Computed values

formula & symmetry & system & functional & remark & substitution energy [eV] \\
\hline
trigonal Zr6RuBi2 & P31m & hafnium substituting for zirconium (14-fold site), 1 out of 18 & OFR2 & doubtful: it includes the strain energy of another functional's geometry & 0.06 \\